rev-vdW-DF2 predicts that CN6O in Pnma, No. 62 (under biaxial strain of +1.5% in the (001) plane) (remark: doubtful) has a hole effective mass mh* harmonically averaged over directions of 3.404 m₀.

r2SCAN predicts that Li3VO4 in P2/c (on the lattice of Li3NbO4) has an effective mass of electrons of 3.45 m₀.